surface obtained by adsorbing 5.4 HF per nm² on bare a-Al2O3, in-plane supercell area: 1.11 nm2
functional: r2SCAN+rVV10
remark: a rebuilt layer, which a real surface needn't reach; from a provisional projection; one patch of a glass that a learned potential made; the slab may be too thin
F-Al ICOHP (avg.), added F attached to 2 Al: -3.97 eV
mean fluorine–aluminum bond order (ICOBI) for added fluorine bound to 2 Al: 0.28

AlN(10-10) slab, initially bare, with F surface coverage of 8.6 atoms per square nanometre, in-plane supercell area: 0.93 nm2
functional: r2SCAN+rVV10
remark: a rebuilt layer, which a real surface needn't reach; from a provisional projection
F-Al ICOHP (avg.), added F attached to 2 Al: -4.95 eV
mean fluorine–aluminum bond order (ICOBI) for added fluorine bound to 2 Al: 0.37

NiAl(110) slab, initially bare, with F surface coverage of 17.3 atoms per square nanometre, in-plane supercell area: 0.92 nm2
functional: r2SCAN+rVV10
remark: a rebuilt layer, which a real surface needn't reach; from a provisional projection
F-Al ICOHP (avg.), added F attached to 2 Al: -4.79 eV
mean fluorine–aluminum bond order (ICOBI) for added fluorine bound to 2 Al: 0.36

initially clean Al(100) after adsorption of 12.6 F atoms per nm², in-plane supercell area: 1.27 nm2
functional: r2SCAN+rVV10
remark: a rebuilt layer, which a real surface needn't reach; from a provisional projection
F-Al ICOHP (avg.), added F attached to 2 Al: -4.84 eV
mean fluorine–aluminum bond order (ICOBI) for added fluorine bound to 2 Al: 0.36